Calculated properties

| Compound | Symmetry | Case | Theory | Remark | Result |
|---|---|---|---|---|---|
| H transfer to the surface (SiH3Cl* → SiH2Cl* + H*) on the Si-terminated NbSi2(10-12) slab with a preadsorbed I layer of 5.2 atoms nm⁻² | - | 1.53 nm² cell | RPBE//rev-vdW-DF2 | the saddle has no imaginary mode on a rigid slab; the layer rearranges into a higher form than its reference, and a lower one may exist; getting through the layer probably has a higher barrier; the reactant is unbound in this method, so this means little | activation barrier from the adsorbed reactant 0.26 eV |
| the reaction Al(Me-amd)(C2H5)2* → Al(C2H5)2* + Me-amd* on Al-terminated NiAl(100) | - | Me-amd: N,N'-dimethylacetamidinate | harmonic transition-state theory on optB88-vdW//rev-vdW-DF2 | the same calculation in rev-vdW-DF2 missed its lab check on barriers | log10 of the backward rate constant in s⁻¹ (300 °C, per site at unit coverages) 5.8; log10 of the reaction probability per collision from the gas (300 °C) 0.0 |
| gas-phase protolysis SiH2(N(CH3)2)(OCH3) + CH3OH → SiH(N(CH3)2)(OCH3)2 + H2 | - | - | r²SCAN-D4//ωB97X-D3(BJ) | the same calculation in ωB97M-V missed its lab check on activation energies | activation enthalpy at 298 K (from separated reactants, singlet path) 86.1 kJ/mol |
| gas-phase protolysis PtH2(MeCp)(CH3) + H2 → PtH3(MeCp) + CH4 | - | - | r²SCAN-D4//ωB97X-D3(BJ) | the same calculation in ωB97M-V missed its lab check on transition metals' reaction enthalpies | reaction enthalpy at 298 K -78.5 kJ/mol |
| hafnium disulphide | P-3m1, No. 164 | 1T polytype, in tension along [10-10], other stresses relaxed | r²SCAN+rVV10 | - | volume change (at 1% tensile strain) 0.6 %; volume change (at 2.5% tensile strain) 1.6 %; volume change (at 5% tensile strain) 3.1 %; volume change (at 7.5% tensile strain) 4.7 %; volume change (at 10% tensile strain) 6.0 %; volume change (at 12.5% tensile strain) 7.3 % |
| reaction Al(N(CH3)2)2(MeCp)* → Al(N(CH3)2)(MeCp)* + N(CH3)2* on Al-terminated D023-ZrAl3(110) | - | - | optB88-vdW//rev-vdW-DF2 | this method puts whole depositions too far uphill | reaction energy (each species adsorbed separately) -0.59 eV |
| Ru(0001) with hcp-site O at one-quarter-monolayer coverage in a (2×2) arrangement | - | band of the antisymmetric C-H stretch of CH3 bonded to N (the lower in wavenumber of 2 such; 2 modes per cell) at the reacting site after the step SiMe3(NMe2) → SiMe3* + NMe2*, 1.0 nm² cell | r²SCAN+rVV10 | such values missed their lab check in r2SCAN+rVV10; the product may have lower forms | harmonic wavenumber of the band's lowest mode 3030 cm-1; harmonic wavenumber of the band's highest mode 3048 cm-1 |
| amorphous Ga-Zn oxide (Ga:Zn = 1:2) | - | 11 non-hydroxyl O atoms (those within 4 Å of the defect) at interstitial H (charge -1; as a hydroxyl; nearest metals Zn at 2.5 Å, Ga at 2.5 Å, Zn at 2.6 Å, Zn at 2.7 Å and Zn at 3.0 Å) | r²SCAN | not checked against measurements; a learned potential made the glass; metals trap two of the electrons, and in HSE06 such forms are almost never as stable as charge +1; includes a lasting rearrangement of the glass; without the cell's charged background, about 0.2 eV higher per unit of positive charge | mean initial-state O 1s binding-energy shift (relative to the same atoms without the defect) 0.19 eV |
| 180°-twisted (antiparallel) CdI2 bilayer whose stacking slides from AbC AcB to AbC BaC | - | sites lettered from the bottom, anions in capitals | LDA | not checked against measurements | energy of a shear domain wall (Frenkel-Kontorova model) 0.456 eV/nm; energy of a tensile domain wall (Frenkel-Kontorova model) 0.777 eV/nm; width of a tensile domain wall (Frenkel-Kontorova model) 4.82 nm |
| cubic-phase TaN (100) surface, bare before adsorption, with 10.4 × 10¹⁴ O atoms/cm² adsorbed | - | reaction O(g) → O(surface), 0.77 nm² cell | rev-vdW-DF2//r²SCAN+rVV10 | not checked against measurements; a lower structure may exist; a rebuilt layer, which a real surface needn't reach; r2SCAN+rVV10's magnetism here may be an artefact; the slab may be too thin; the starting surface has a lower form | mean reaction energy (from zero up to this coverage) -7.30 eV |
| otherwise H-covered Si(110) | - | band of the Si-H stretch of SiH3 bonded to Si (the higher in wavenumber of 2 such; one mode per cell) at the reacting site after the step SiH3CH3(g) → SiH3* + CH3* (at two bonded surface atoms (bare Si and bare Si)), 1.3 nm² cell | GGA-PBEsol | not checked against measurements; the product may have lower forms; rough, from few k-points | infrared intensity (per cell, summed over both in-plane directions) 150 km/mol |
| MgZn3Se4 | P-43m | Sb on Mg's site, an ordered alloy | DD-RSH-CAM | - | transition level above valence band (0/-1) 3.00 eV; transition level below conduction band (0/-1) 0.37 eV |
| a-SiOCN containing 11 at.% H (Si40O40N18C10H14 cell) | - | reaction Si-C + H2S → Si-SH + H-C of one molecule with one Si-C bond, at one 1.86 Å bond picked as typical, with the attacked Si bonded to 2 O, 1 N and 1 C, and the leaving C to 2 H and 2 Si at angles of 109°, 110° and 112° to the bond | r²SCAN+rVV10 | the glass is a bond-switching model | zero-point correction to the energy of the molecule beside the bond before it reacts (relative to the free gas and the empty glass) 0.05 eV; zero-point correction to the transition-state energy (relative to the free gas and the empty glass) 0.05 eV; zero-point correction to the reaction energy (from the free gas and the empty glass) 0.19 eV |
| the reaction SiH3CH3* → SiH2CH3* + H* on Si-terminated tetragonal WSi2(112) precovered with 8.0 Cl per nm² | - | 1.24 nm² cell | harmonic transition-state theory on optB88-vdW//rev-vdW-DF2 | the same calculation in rev-vdW-DF2 missed its lab check on clean surfaces' barriers; the surface itself rearranges; the layer rearranges into a lower form than its reference; the layer has a lower arrangement that the search missed; counts from the reactant's rearranged layer; the top may be too high, as its layer is in a higher form than the reactant's; may include a further rebuilding of the surface | log10 of the forward rate constant in s⁻¹ (200 °C) -8.8; log10 of the forward rate constant in s⁻¹ (300 °C) -5.3; log10 of the forward rate constant in s⁻¹ (400 °C) -2.9 |
| α-In2Se3-structured bilayer Ga2Te3 with cation coordination 6-4-4-6 and site sequence AcBbA BcCaB from bottom to top | - | sites lettered from the bottom, anions in capitals | rev-vdW-DF2 | not checked against measurements; rough, as the gap is nearly or fully closed; a layer's own planes slip at some shifts, so it may keep its form only by symmetry; sensitive to the choice of valence shells | interlayer spacing between the facing atomic planes 3.396 Å |
| Cu2O(111) (clean surface) | - | C atom (in C2F3O2; bonded to 2 O and C) of reacted CF3COOH (split into C2F3O2 (on Cu) and H (on O)), coverage 0.81 per nm² | HSE06 ΔSCF on r²SCAN+rVV10 geometries | its lab check passed, but had no case like this; another termination may be more stable; the surface is metastable, as it has a lower form; includes a rearrangement of the slab; other products may be lower; less sure, as electrons probably drifted into a level that the hole pulls down | core-level C 1s binding energy (from the vacuum level of the adsorbate-free surface, calibrated to one measured line) 293.61 eV |
| missing O atom near the interface of amorphous HfO2 with amorphous SiO2, atomistic model 2 | - | 1.2 Å into the amorphous SiO2 from interface 1, total charge 0, reaction: Si-Si + H2O → Si-OH + H-Si | RPBE | one path at one site in one model; not checked against measurements | forward barrier 2.33 eV; reverse barrier 1.84 eV; reaction energy (final less initial state) 0.49 eV |
| the reaction Si2H6* → SiH3SiH2* + H* on Si-terminated TaSi2(10-12) precovered with 15.7 F per nm² | - | 1.53 nm² cell | harmonic transition-state theory on optB88-vdW//rev-vdW-DF2 | the same calculation in rev-vdW-DF2 missed its lab check on clean surfaces' barriers; the surface itself rearranges; the layer rearranges into a lower form than its reference; it may split as it lands; the layer has a lower arrangement that the search missed; counts from the reactant's rearranged layer; the search may have missed a lower arrangement of the layer; may include a further rebuilding of the surface | log10 of the forward rate constant in s⁻¹ (200 °C) 4.0; log10 of the forward rate constant in s⁻¹ (300 °C) 5.5; log10 of the forward rate constant in s⁻¹ (400 °C) 6.6 |
| gaseous Ru(NH2)(hfac)(CO)2 | - | name: amidodicarbonyl(hexafluoroacetylacetonato)ruthenium | binary-encounter-Bethe (BEB) theory on Hartree-Fock orbitals with an ωB97M-V threshold | not checked against measurements | electron-impact ionization rate coefficient (Maxwellian electrons, kT = 2 eV) 3.6e-16 m³/s; electron-impact ionization rate coefficient (Maxwellian electrons, kT = 3 eV) 2.8e-15 m³/s; electron-impact ionization rate coefficient (Maxwellian electrons, kT = 5 eV) 2e-14 m³/s; electron-impact ionization rate coefficient (Maxwellian electrons, kT = 10 eV) 1.3e-13 m³/s |
| InGaZnO4 | P2/m | W on In's site next to a vacancy of Ga, with its cations ordered, on the In site with 6 O neighbours at a mean 2.19 Å, net spin 1 μB at charge +1 and 0 μB at charge 0, in a metastable form at charge +1 | r²SCAN + one-dimensional multiphonon theory with HSE06 coupling | the same atoms are lower as another defect; near or past the s-wave limit, so it only shows fast capture; such values missed their lab check badly, and real capture can be far faster | direct multiphonon capture cross-section at 300 K (hole capture at charge 0) 7.4e-15 cm² |
| tetragonal germanium oxide | - | Cu substitutional on Ge (Cu_Ge), charge -2, spin 1/2, about C2h symmetry, nucleus: O with 2 Ge at 1.82 to 1.83 Å and 1 Cu at 1.95 Å, 1.95 Å from the atom with the most spin, mean of 2 alike | PBEsol on HSE06 geometries | - | isotropic ¹⁷O hyperfine coupling a -56.3 MHz; axial ¹⁷O hyperfine coupling b (A∥ = a + 2b) -15.6 MHz; quadrupole coupling eQVzz/h of ¹⁷O 7.62 MHz; net spin on the atom (in its Voronoi cell) 0.092 electrons |
| AlN (P63mc) with Pb on 2.78% of the Al sites (1.3×10²¹ cm⁻³) | - | periodic array of neutral dopants, at the undoped r2SCAN lattice, no spin-orbit coupling | TASK on r²SCAN geometries | not checked against measurements | calculated mean energy of the minority-spin Pb s level in the gap (above the valence band edge) 3.66 eV; calculated bottom of the minority-spin Pb s level in the gap (above the valence band edge) 3.49 eV; calculated top of the minority-spin Pb s level in the gap (above the valence band edge) 3.75 eV; filling of the minority-spin Pb s level in the gap 0.0 %; share on Pb of the minority-spin Pb s level in the gap 36 % |
| SiO2/4H-SiC(11-20) interface | - | O atom (bonded to 2 Si at 1.64 to 1.65 Å with an angle of 139°; 2.1 Å from the defect's centre; 1.1 Å into the amorphous SiO2 from the interface) at a Si vacancy (charge -2; 0.7 Å into the 4H-SiC from the interface) in a stack | HSE06 ΔSCF | atoms' shifts narrowly missed their lab check; one small model of the interface; atoms move off their sites; not converged with the cell's size | core-level O 1s binding-energy shift (relative to the same atom without the defect) -0.97 eV |
| (100) face of TiN with no adsorbed species | - | one impact of a neutral 50 eV Ar atom, incident along the normal, aimed at a point 0.1 Å from the middle of the widest gap between the top atoms, on a line that passes 1.40 Å from N at the top and 1.58 Å from N at the top, slab at 0 K | r²SCAN molecular dynamics | one trajectory, not a mean | greatest depth of the Ar (below the host's highest atom, negative above it) 1.17 Å; closest approach of the projectile to any N atom 1.75 Å; closest approach of the projectile to any Ti atom 1.65 Å; greatest recoil energy of any of the slab's Ti atoms 7.82 eV; greatest recoil energy of any of the slab's N atoms 3.75 eV |